Simulation summary

Formula, System, Theory, Remark, Result
aqueous cleavage of the Si-C bond of Si(OH)3-CH2SiH3 (a cluster model of SiC or SiCO) by HF with H3O⁺, "dissociative pathway, +3 explicit H2O, 1 M etchant preassociated", ωB97M-V/SMD//B3LYP-D4, this method missed its lab check, Gibbs free energy of association of the separated reactants into the reactant complex at 25 °C 20.6 kJ mol⁻¹
the reactant complex of the gas-phase protolysis Hf(CH3O)2(NH2)2 + NH3 → Hf(CH3O)(NH2)3 + CH3OH, singlet, PBE0-D3(BJ)//ωB97X-D3(BJ), not checked against measurements, H − H(separated reactants) at 298 K -55.4 kJ mol⁻¹